Simulation summary

| formula | case | theory | remark | result |
|---|---|---|---|---|
| N_O near the a-SiO2/a-InGaZnO4 interface | z = 1.3 Å into a-InGaZnO4 (z = 0 at interface 1), bonding neighbors: 1 Ga, 2 In | HSE06 | one site in one model; a metastable level; the glass itself may hold the carrier; includes a wider rearrangement of the stack; not converged with the cell's size; this method missed its lab check | defect level (+3/+2) above EV of a-InGaZnO4 1.83 eV; energy from the +3/+2 transition level up to the amorphous InGaZnO4 CBM 0.79 eV; defect level (+3/+2) above EV of a-SiO2 2.21 eV; energy from the +3/+2 transition level up to the amorphous SiO2 CBM 5.27 eV; defect level (+2/+1) above EV of a-InGaZnO4 1.95 eV; energy from the +2/+1 transition level up to the amorphous InGaZnO4 CBM 0.68 eV |
| C_O with added H near the a-Al2O3/a-InGaZnO4 interface | distance from interface 2 into the amorphous InGaZnO4: 0.1 Å | TASK | one site in one model; a metastable level in HSE06; the glass itself may hold the carrier; the passivant doesn't stay bonded at the defect; includes a wider rearrangement of the stack; an unsure charge correction; the same calculation in HSE06 missed its lab check | defect level (+7/+5) above EV of a-InGaZnO4 1.72 eV |